DFT results

K₆Ni₅F₂₄ (space group R3̄m, #166) | r²SCAN+U | maximum local magnetic moment: 1.76 μB | saturation magnetization: 0.00 T | energy by which FM order is favored over the best competing order: -3 meV per magnetic atom
Fe₂(O₂)(P₂O₇) (space group P1̄, #2) | r²SCAN+U | maximum local magnetic moment: 3.84 μB | saturation magnetization: 0.00 T | energy by which FM order is favored over the best competing order: -168 meV per magnetic atom